First-principles data

Mg5Zn2O7 (R-3m); DFT (PBEsol); energy of formation: -2.41 eV per atom
ordered MoSe1.5Te0.5 (Pmn21); TPSS (remark: doubtful: it includes the strain energy of another functional's geometry); energy of formation: -0.55 eV per atom
GeSi5C5Sn (Pm); r2SCAN meta-GGA (remark: doubtful: it includes the strain energy of another functional's geometry); energy of formation: 0.22 eV per atom
TaMoSe4, freestanding sheet; DFT (PBEsol) (remark: doubtful: it includes the strain energy of another functional's geometry); energy of formation: -0.73 eV per atom
In5GaTe2Se4 (P3m1); DFT-LDA (remark: doubtful: it includes the strain energy of another functional's geometry); energy of formation: -0.41 eV per atom
GeBiGaS4 (I-4m2); DFT (PBE); energy of formation: -0.20 eV per atom
PbZnO2 (Pmma); DFT-LDA; energy of formation: -1.20 eV per atom
ordered Ga0.8In0.2N (R-3m); DFT (PBE) (remark: doubtful: it includes the strain energy of another functional's geometry); energy of formation: 0.11 eV per atom